Calculated properties

Crystal & Symmetry & System & Functional & Remark & Result & expt. \\
\hline
CaNiPN & P4/nmm, No. 129 & (100) surface plane, 5.4 Å film & PET-OMat-S (machine-learned potential) & - & surface formation energy 1.20 J/m² & - \\
MgLa3Al & Cmcm & - & HSE12 & - & electronic DOS in a window of about ±0.2 eV centered on the Fermi energy 0.637 states/eV per atom & - \\
Ca$_{3}$PBr$_{2}$Cl & P4/mmm, No. 123 & - & HSE06 & - & atomic volume 28.2 Å³ per atom & - \\
Pb$_{3}$Sn$_{2}$Se$_{5}$ & - & (010)-oriented film, about 9 Å thick ({100} on the underlying cubic axes), with Zn for the outermost Sn & PBEsol & - & electron affinity (EA) 4.33 eV & - \\
TiPo & P6$_{3}$/mmc, No. 194 & titanium-site hafnium (Hf$_{\mathrm{Ti}}$), 12.5% Hf & PBEsol & - & electronic DOS in a window of about ±0.4 eV centered on the Fermi energy 0.803 states/eV per atom & - \\
In2GaAs2Sb & P-3m1 & (10-10) surface, 13.6 Å film & LDA & - & workfunction 4.72 eV & - \\
SrZrCu$_{10}$ & Pmmm, No. 47 & - & r2SCAN & - & a-axis length 4.012 Å; unit-cell parameter b 5.032 Å; c-axis length 8.695 Å & - \\
CrIr$_{2}$Rh & Ama2, No. 40 & rhodium-site palladium (Pd$_{\mathrm{Rh}}$), 1 in 8 & r2SCAN & - & a-axis length 4.316 Å; unit-cell parameter b 9.393 Å; c-axis length 5.413 Å; mean distance between the dopant and its 12 nearest neighbours 2.707 Å; ΔV$_{atom}$/V$_{atom}$ 0.418 % & - \\
W$_{3}$Mo$_{5}$ & Im$\bar{3}$m, No. 229 & molybdenum-site iron (Fe$_{\mathrm{Mo}}$) (next to 8 Mo), 1 in 20 & PBEsol & - & electronic DOS in a window of about ±0.4 eV centered on the Fermi energy 0.612 states/eV per atom; near-E$_{F}$ spin polarization 3.47 %; largest local spin magnetic moment μ$_{spin}$ 2.483 μB & - \\
nickel aluminum oxide (NiAl$_{2}$O$_{4}$) & I4$_{1}$/amd, No. 141 & oxygen-site chlorine (Cl$_{\mathrm{O}}$), 1 in 16 & PBEsol & - & electronic DOS in a window of about ±0.4 eV centered on the Fermi energy 0.330 states/eV per atom; near-E$_{F}$ spin polarization -95.90 %; total spin moment m$_{s}$ of the cell 7 μB; largest local spin magnetic moment μ$_{spin}$ 1.484 μB & - \\
In3Ga2Sb5 & I-4m2 & (100) surface, 4.5 Å film & HSE06 & - & computed min. direct gap 1.317 eV & - \\
Ca$_{2}$RuH$_{6}$ & Fm$\bar{3}$m, No. 225 & (111) surface plane, 4.1 Å film & HSE06 & - & surface formation energy 0.55 J/m² & - \\
Mg$_{3}$Pd$_{12}$Al & P4/mmm, No. 123 & - & PBEsol & - & electronic DOS in a window of about ±0.4 eV centered on the Fermi energy 0.829 states/eV per atom & - \\
α-KB3H8 & - & Zn substituting for B (4-fold site), 16.7% Zn & HSE06 & - & computed largest energy gap near the Fermi level 3.834 eV; computed occupied-unoccupied gap 1.672 eV; total spin moment m$_{s}$ of the cell 1 μB; largest local spin magnetic moment μ$_{spin}$ 0.217 μB & - \\
Zr$_{2}$TiMo$_{3}$N$_{6}$ & P312, No. 149 & nitrogen-site phosphorus (P$_{\mathrm{N}}$), 1 in 18 & TM & doubtful: the cells may differ in a second way, such as a distortion that only some of them made, so their differences needn't come from the stated change & electronic DOS in a window of about ±0.4 eV centered on the Fermi energy 0.321 states/eV per atom & - \\
Ba$_{3}$Hf$_{2}$O$_{7}$ & I4/mmm, No. 139 & hafnium-site lutetium (Lu$_{\mathrm{Hf}}$), 1 in 4 & MS-PBEl & doubtful & total spin moment m$_{s}$ of the cell 0.999 μB & - \\
cadmium telluride (CdTe) & P4$_{2}$/mnm, No. 136 & - & WC & doubtful: it includes the strain energy of another functional's geometry & formation energy per atom -0.33 eV/atom & CdTe (F-43m): formation enthalpy -24 kcal/mol, or -0.52 eV/atom (300 K) \\
AgSbTe & C2/m, No. 12 & - & HSEsol+SOC & doubtful: this method may have relaxed the cell to another structure than the given one & electronic DOS in a window of about ±0.4 eV centered on the Fermi energy 0.150 states/eV per atom & - \\
platinum sesquisulfide (Pt$_{2}$S$_{3}$) & R$\bar{3}$m, No. 166 & - & r²SCAN+rVV10 & - & a-axis length 3.575 Å; c-axis length 48.73 Å & - \\
RhPt$_{2}$Zn & I4/mmm, No. 139 & (100) surface plane, 3.8 Å film & PBEsol+DMFT & - & largest long-lived d-shell local moment in the paramagnetic state 0.249 μB; largest instantaneous d-shell magnetic moment 1.258 μB; quasiparticle mass renormalization 1.162 & - \\
L12 Fe3Al & Pm-3m & Pd substituting for Fe, 16.7% Pd & r2SCAN & - & electronic DOS in a window of about ±0.4 eV centered on the Fermi energy 0.533 states/eV per atom; near-E$_{F}$ spin polarization -47.45 %; total spin moment m$_{s}$ of the cell 12.53 μB; largest local spin magnetic moment μ$_{spin}$ 2.693 μB & - \\
La$_{2}$YSb$_{2}$ & P4/mbm, No. 127 & - & r2SCAN & - & computed E$_{gap}$ 0.00 eV & - \\
Sc$_{2}$MnNi$_{3}$ & P6$_{3}$/mmc, No. 194 & - & LDA & - & electronic DOS in a window of about ±0.4 eV centered on the Fermi energy 0.894 states/eV per atom; near-E$_{F}$ spin polarization -19.64 %; largest local spin magnetic moment μ$_{spin}$ 2.128 μB & - \\
NiCu2Al & R3m & (11-20) surface, 6.5 Å film & HSE06 & - & workfunction 4.36 eV & - \\